Calculated properties

SrRh2Ga2 [Cmme, no. 67], silicon incorporated on the gallium sublattice (4-fold site), sublattice concentration 1/12 | LDA (remark: doubtful: it includes the strain energy of another functional's geometry) | substitution energy E_sub: -0.41 eV
4H-SnS2 [P63mc], Pt substituting for Sn, 1 in 8 | r²SCAN+rVV10 | substitution energy E_sub: 0.11 eV
La3Ir7Pd2 [C2/m, no. 12], platinum incorporated on the iridium sublattice (6-fold site), sublattice concentration 1/21 | HSE | substitution energy E_sub: -0.82 eV
ScCo2ZnGe2 [P-3m1, no. 164], gallium incorporated on the zinc sublattice, sublattice concentration 1/6 | MACE-MPA-0 (machine-learned potential) | substitution energy E_sub: -0.16 eV
baddeleyite (ZrO2), ruthenium incorporated on the zirconium sublattice, sublattice concentration 1/8 | r²SCAN | substitution energy E_sub: 9.00 eV
Ta2W2S7Te [P3m1, no. 156], bismuth incorporated on the sulfur sublattice (site 5 of 7), sublattice concentration 1/21 | LDA (remark: doubtful: it includes the strain energy of another functional's geometry) | substitution energy E_sub: 2.01 eV
W2B [I4/mcm, no. 140], arsenic incorporated on the tungsten sublattice, sublattice concentration 1/16 | HSE | substitution energy E_sub: 2.89 eV
Ti3Al [P63/mmc], Sr substituting for Ti, 1 in 18 | rev-vdW-DF2 (remark: doubtful: it includes the strain energy of another functional's geometry) | substitution energy E_sub: 3.28 eV
Hf5AlSn2 [C2/c, no. 15], titanium incorporated on the hafnium sublattice (15-fold site), sublattice concentration 1/20 | rev-vdW-DF2 (remark: doubtful: it includes the strain energy of another functional's geometry) | substitution energy E_sub: 0.25 eV
Sc5ZrRh6 [C2/m, no. 12], palladium incorporated on the rhodium sublattice (next to 6 Sc and 2 Zr), sublattice concentration 1/18 | r²SCAN (remark: doubtful) | substitution energy E_sub: 0.44 eV
h-GaTe, phosphorus incorporated on the tellurium sublattice, sublattice concentration 1/16 | rVV10 | substitution energy E_sub: 0.67 eV
Ga3Al5N7P [P3m1, no. 156], erbium incorporated on the aluminum sublattice (site 2 of 5), sublattice concentration 1/15 | PET-OMat-S (machine-learned potential) | substitution energy E_sub: 0.01 eV
α-cristobalite GeO2, tungsten incorporated on the germanium sublattice, sublattice concentration 1/8 | vdW-DF-C09 (remark: doubtful: it includes the strain energy of another functional's geometry) | substitution energy E_sub: 1.33 eV
SrPdAgGe2 [I-4m2, no. 119], zinc incorporated on the palladium sublattice, sublattice concentration 1/5 | r²SCAN | substitution energy E_sub: 0.55 eV
Cu2ZnSnS4 [I-42m, no. 121], phosphorus incorporated on the tin sublattice, sublattice concentration 1/4 | HSE (remark: doubtful: it includes the strain energy of another functional's geometry) | substitution energy E_sub: 2.29 eV
Sc3SiC [Pm-3m, no. 221], germanium incorporated on the silicon sublattice, sublattice concentration 1/8 | HSE | substitution energy E_sub: -0.34 eV